Within HSE, carbon replacing aluminum adjacent to calcium replacing aluminum in α-aluminum(III) oxide (charge -1, spin 1/2, about C1 symmetry, nucleus: Al with 6 O at 1.83 to 1.97 Å, 2.7 Å from the atom with the most spin) (remark: the sign means little, as η is near 1) is found to have a ²⁷Al C<sub>Q</sub> of -1.23 MHz and an asymmetry parameter of the electric-field-gradient (EFG) tensor of 0.95.
Within DD-PBE0 on HSE06 geometries, Ca on Al's site next to Sc on Al's site in wurtzite AlN (P63mc) (charge +1, spin 1, about Cs symmetry, nucleus: Al with 4 N at 1.86 to 1.90 Å, 1.9 Å from the atom with the most spin, mean of 2 alike) is found to have a ²⁷Al C<sub>Q</sub> of 6.63 MHz and a N↑ − N↓ in the atom's Voronoi cell of -0.004 electrons.